r2SCAN run on cubic ordered Zn2Si0.5Ge0.5O4 [F-43m, cubic] finished: ΔH_f = -1.9 eV per atom
rMS-RPBEl run on HfZrTi2As2 [I4mm] finished: ΔH_f = -1.0 eV per atom
MS-B86bl run on YInF6 [Fm-3m] finished: ΔH_f = -3.2 eV per atom
r2SCAN run on tetragonal HfCr2N [P4/nmm, tetragonal] finished: ΔH_f = -0.7 eV per atom
r2SCAN run on LiGeP [R3m] finished: ΔH_f = -0.2 eV per atom
HSE06 run on Sc2ZrIn [Pmm2] (remark: doubtful: it includes the strain energy of another functional's geometry) finished: ΔH_f = -0.3 eV per atom
PBEsol run on tetragonal ordered Cs0.5Na0.5MgAs [P4mm, tetragonal] finished: ΔH_f = -0.6 eV per atom
r²SCAN+D3(BJ)-ATM run on hexagonal MoCu2Al [P63/mmc, hexagonal] finished: ΔH_f = 0.2 eV per atom